DFT results

HSE06 predicts that CMo₂ in P-3m1, No. 164 has a density of states within about 0.4 eV of the Fermi level of 0.395 states/eV per atom.
HSE06 gives BaBi₂Hf in R-3m, No. 166 (remark: without LO-TO splitting) a highest zone-center phonon frequency of 127 cm-1.